Calculated properties

trigonal NiYIO6 (P312) | DFT (r2SCAN) | CBM effective mass: 0.72 m₀
tetragonal KIn(C2O4)2·4H2O (I41/a) | r2SCAN+rVV10 | CBM effective mass: 9.70 m₀
monoclinic SrS3O10 (P21/c) | DFT (r2SCAN) | CBM effective mass: 0.96 m₀
monoclinic Mg(SCN)2·4H2O (P21/c) | r2SCAN+rVV10 | CBM effective mass: 0.84 m₀
orthorhombic VRb2Cl6 (Immm) | r2SCAN+U+rVV10 | CBM effective mass: 2.50 m₀
triclinic UTl3Cl7 (P1) | r2SCAN+U | CBM effective mass: 30.00 m₀
trigonal Cr2RbCs3Br9 (P-3m1) | r2SCAN+U+rVV10 | CBM effective mass: 1.10 m₀
Cs3TbEr2Se6 (C2/m) | r2SCAN+rVV10 | CBM effective mass: 0.45 m₀
monoclinic Ba4Re2O12B (Cm) | DFT (r2SCAN) | CBM effective mass: 2.80 m₀
monoclinic Ta2CrO5N (Cm) | r2SCAN+U | CBM effective mass: 1.20 m₀
tetragonal TiRa3S5 (I4/mcm) | r2SCAN+rVV10 | CBM effective mass: 2.40 m₀
triclinic Cr2Na2O7 (P-1) | DFT (r2SCAN) | CBM effective mass: 8.80 m₀
orthorhombic La2NBr2F (Ibam) | DFT (r2SCAN) | CBM effective mass: 0.71 m₀
cubic Pu2La2O7 (Fd-3m) | DFT (r2SCAN) | CBM effective mass: 10.00 m₀
monoclinic CsMgCl3·6H2O (C2/c) | DFT (r2SCAN) | CBM effective mass: 0.49 m₀
trigonal CdMgSrBr6 (P-31c) | r2SCAN+rVV10 | CBM effective mass: 0.41 m₀
orthorhombic Ca3PN (Pnma) | DFT (r2SCAN) | CBM effective mass: 0.58 m₀
orthorhombic ZnSiAsP (I212121) | DFT (r2SCAN) | CBM effective mass: 0.41 m₀
orthorhombic Pa2SrN4 (Cmcm) | DFT (r2SCAN) | CBM effective mass: 1.30 m₀
monoclinic C8H20Br4N2Pb (P21/c) | r2SCAN+rVV10 | CBM effective mass: 0.45 m₀
Ba3InRhO6 (R-3c) | DFT (r2SCAN) | CBM effective mass: 0.50 m₀
monoclinic AgGeTaO5 (C2/c) | DFT (r2SCAN) | CBM effective mass: 0.68 m₀
orthorhombic VKOF3 (Pnma) | r2SCAN+U | CBM effective mass: 16.00 m₀
InSbSe3 (Cmc21) | r2SCAN+rVV10 | CBM effective mass: 0.34 m₀
monoclinic YS2H2Cl (P21/m) | r2SCAN+rVV10 | CBM effective mass: 0.81 m₀
C34H32CoN6O6 (P-1) | r2SCAN+rVV10 | CBM effective mass: 5.40 m₀
HfOS (P213) | DFT (r2SCAN) | CBM effective mass: 1.30 m₀
orthorhombic TiAg2Cs2Te4 (C222) | r2SCAN+rVV10 | CBM effective mass: 0.89 m₀
hexagonal SnCuEr3S7 (P63) | DFT (r2SCAN) | CBM effective mass: 0.68 m₀
K2Sn2S3 (I213) | r2SCAN+rVV10 | CBM effective mass: 0.47 m₀
Sr2NiH5 (I4mm) | DFT (r2SCAN) | CBM effective mass: 0.96 m₀
monoclinic SrCF (C2/m) | DFT (r2SCAN) | CBM effective mass: 0.91 m₀